Calculated properties

We ran Stillinger-Weber (force field) on HgZn3Te4 (P3m1) and found that its lowest optical phonon at the zone centre (negative if imaginary) is 31.57 cm⁻¹.
We ran HSE06 on Ag2PtPd3S6 (P-3m1, no. 164) (at 8 GPa) and found that its lowest optical phonon at the zone centre (negative if imaginary) is 66.18 cm⁻¹.
We ran r2SCAN on PbCd4Te2Se3 (Cm) and found that its lowest optical phonon at the zone centre (negative if imaginary) is 25.48 cm⁻¹.
We ran PET-MAD-S 1.6 (machine-learned potential) on RaRbF6 (Pm-3, no. 200) (+2% uniaxial strain along [001]) and found that its lowest optical phonon at the zone centre (negative if imaginary) is 95.11 cm⁻¹.
When TiMo2Si3 (Amm2, no. 38) (+1.5% uniaxial strain along [010], other dimensions held) is calculated with MACE-MPA-0 (machine-learned potential), the lowest optical phonon at the zone centre (negative if imaginary) is 103.9 cm⁻¹.
We ran SevenNet-0 (machine-learned potential) on Al2La6O (Fm-3m, no. 225) and found that its lowest optical phonon at the zone centre (negative if imaginary) is -154.2 cm⁻¹.
When Mo3Nb2HfN6 (P312, no. 149) is calculated with PBEsol, the lowest optical phonon at the zone centre (negative if imaginary) is 151.9 cm⁻¹, the resistivity from phonons at 300 K (in the basal plane) is 27.52 μΩ cm, the resistivity from phonons at 300 K (along c) is 45.81 μΩ cm, the electron-phonon coupling constant λ is 0.806 and the electrons' mean free path at 300 K is 3.442 nm.
We ran r2SCAN on cristobalite-type GaPO4 (C2221, no. 20) and found that its lowest optical phonon at the zone centre (negative if imaginary) is 63.88 cm⁻¹.
When RbAgSiF6 (P312) is calculated with r2SCAN, the lowest optical phonon at the zone centre (negative if imaginary) is -28.04 cm⁻¹, the mean electronic relative permittivity is 1.924, the long-wavelength refractive index (mean over directions) is 1.387 and the birefringence (extraordinary less ordinary index) is -0.042.
We ran PBEsol+D3 on NaSrAs (F-43m) and found that its lowest optical phonon at the zone centre (negative if imaginary) is 150.7 cm⁻¹.
We ran rVV10 on Ge2O3 (R-3, no. 148) and found that its lowest optical phonon at the zone centre (negative if imaginary) is 137.1 cm⁻¹.
We ran r2SCAN on ZnNa4As2 (R-3m, no. 166) and found that its lowest optical phonon at the zone centre (negative if imaginary) is 39.10 cm⁻¹.
When AgPdO2 (Pmmm, no. 47) (+2% biaxial strain in the (001) plane) is calculated with r2SCAN, the lowest optical phonon at the zone centre (negative if imaginary) is 115.2 cm⁻¹.
We ran GFN1-xTB (tight binding) on B5N3PAs (Imm2) and found that its lowest optical phonon at the zone centre (negative if imaginary) is 169.1 cm⁻¹.
When ordered PtS0.5Se0.5 (P-4m2, no. 115) (-1% uniaxial strain along [110]) is calculated with SG4, the lowest optical phonon at the zone centre (negative if imaginary) is 96.35 cm⁻¹.
When Bi2Se2IBr (Pm) (+2.4% uniaxial strain along [001], other dimensions held) is calculated with r2SCAN+D3(BJ), the lowest optical phonon at the zone centre (negative if imaginary) is 37.20 cm⁻¹.
When Cr3Si-type SnMo3 (-1.6% biaxial strain in the (110) plane) is calculated with HSE06, the lowest optical phonon at the zone centre (negative if imaginary) is 108.2 cm⁻¹.
We ran PBEsol on RbHBrI (Pm, no. 6) (on the lattice of CsHBrI) and found that its lowest optical phonon at the zone centre (negative if imaginary) is 23.17 cm⁻¹, its mean electronic relative permittivity is 2.789 and its long-wavelength refractive index (mean over directions) is 1.670.
When GaZn2Pt (P4/mmm, no. 123) is calculated with HISS, the lowest optical phonon at the zone centre (negative if imaginary) is 92.48 cm⁻¹.
When 1T-HfS2 (P-3m1, no. 164) (+1.5% biaxial strain in the (0001) plane, other dimensions held) is calculated with rev-vdW-DF2, the lowest optical phonon at the zone centre (negative if imaginary) is 148.8 cm⁻¹.
When ordered Cd0.4Hg0.4Zn0.2Se (R3m, no. 160) (+2.4% biaxial strain in the (10-10) plane, other dimensions held) is calculated with Stillinger-Weber (force field), the lowest optical phonon at the zone centre (negative if imaginary) is 31.56 cm⁻¹.
We ran PET-OMat-S+D3(BJ) (machine-learned potential) on GaZn2AgSe4 (I-42m, no. 121) (+2.4% uniaxial strain along [110], other dimensions held) and found that its lowest optical phonon at the zone centre (negative if imaginary) is 40.97 cm⁻¹.
When TaWCSe2 (P3m1) is calculated with BEEF-vdW, the lowest optical phonon at the zone centre (negative if imaginary) is 101.2 cm⁻¹.
We ran PET-OMat-S (machine-learned potential) on ordered Mg0.6Zn0.4O (R-3m, no. 166) and found that its lowest optical phonon at the zone centre (negative if imaginary) is 87.39 cm⁻¹, its mean lattice thermal conductivity at 300 K is 6.973 W/(m K), its lattice thermal conductivity across the c axis at 300 K is 8.073 W/(m K), its lattice thermal conductivity along the c axis at 300 K is 4.774 W/(m K) and its mean lattice thermal conductivity at 300 K with a single isotope of each element is 7.122 W/(m K).
We ran MACE-MPA-0 (machine-learned potential) on ordered Hf0.5Ti0.5Al3 (P4/mmm, no. 123) and found that its lowest optical phonon at the zone centre (negative if imaginary) is 121.0 cm⁻¹.
We ran r2SCAN on Al3PSb2 (Imm2, no. 44) and found that its lowest optical phonon at the zone centre (negative if imaginary) is 71.84 cm⁻¹, its mean lattice thermal conductivity at 300 K is 38.64 W/(m K) and its mean lattice thermal conductivity at 300 K with a single isotope of each element is 39.70 W/(m K).
When SnSi5 (I-4m2) is calculated with r2SCAN, the lowest optical phonon at the zone centre (negative if imaginary) is 92.63 cm⁻¹, the mean lattice thermal conductivity at 300 K is 49.29 W/(m K), the lattice thermal conductivity across the c axis at 300 K is 57.43 W/(m K) and the mean lattice thermal conductivity at 300 K with a single isotope of each element is 53.94 W/(m K).
We ran HSE12s on Sn2LaSb (P4/mmm, no. 123) and found that its lowest optical phonon at the zone centre (negative if imaginary) is 46.48 cm⁻¹.
When Rh4SiP (R-3m, no. 166) is calculated with PET-OMat-S (machine-learned potential), the lowest optical phonon at the zone centre (negative if imaginary) is 140.3 cm⁻¹.
When AgNa3Te (P63/m, no. 176) is calculated with PBEsol, the lowest optical phonon at the zone centre (negative if imaginary) is -35.01 cm⁻¹.
When GaNb2P (R-3m, no. 166) (on the lattice of Zr2GaP) is calculated with PET-MAD-S 1.6 (machine-learned potential), the lowest optical phonon at the zone centre (negative if imaginary) is 93.96 cm⁻¹.
We ran optB88-vdW on BiIn (P4/nmm, no. 129) (+2.25% shear strain between [100] and [001]) and found that its lowest optical phonon at the zone centre (negative if imaginary) is 37.49 cm⁻¹.